* Ag3 In1 (Pmmm): DFT-r2SCAN phonon-limited resistivity at 300 K 6.0 μΩ cm
* A15 Nb₃Rh, -0.75% biaxial strain in the (001) plane: DFT-PBEsol calculated band gap 0.00 eV; vs experimental value: unstrained Nb3Rh (A15, Pm-3n): band gap 0 eV (a metal, no gap)
* Na3RbAg2Bi2 (Pm): DFT-r2SCAN volume 30.8 Å³/atom
* Cu1 Na4 O2 Rb1 Se1 (P4/mmm), on the lattice of KNa4CuO2Se: r²SCAN+D3(BJ) static permittivity 7.4
* Zn2Hg2Se3Te (P3m1): SevenNet-l3i5 (machine-learned potential) elastic constant C44 13.01 GPa, Poisson's ratio (Hill average) 0.350, longitudinal speed of sound in a polycrystal 3.140 km/s, transverse speed of sound in a polycrystal 1.508 km/s, elastic Debye temperature 164.9 K
* Nb1 Pt1 S3 Se1 (P3m1): r²SCAN+rVV10 lowest optical phonon at the zone centre (negative if imaginary) 30.04 cm⁻¹
* ordered RbNa₀.₅Li₀.₅ZnSe₂ (C222): vdW-DF2 volume 27.9 Å³/atom
* Ru3RhSn8 (P422), -1% biaxial strain in the (100) plane: DFT-PBEsol lattice constant c 5.636 Å, density 9.866 g/cm³, mean distance to the nearest neighbour 2.761 Å, shortest distance from Sn to its first shell of neighbours 2.753 Å, longest distance from Sn to its first shell of neighbours 3.525 Å, strain normal to the (100) plane 0.720 %
* O6 Ru1 Sr1 Te1 (P312): DFT-PBEsol bulk modulus 101 GPa
* NaAlSe2 (C2): DFT-r2SCAN hole mass (harmonic mean over directions) 1.590 m_e
* Al4 B1 N1 P4 (R3m): B3PW91 volume 16.5 Å³/atom
* ordered InAs₀.₂₅P₀.₇₅ (Pm3̄m), -1% uniaxial strain along [110]: GFN1-xTB (tight binding) energy relative to the unstrained cell 0.358 meV/atom, uniaxial stress, positive in tension -0.633 GPa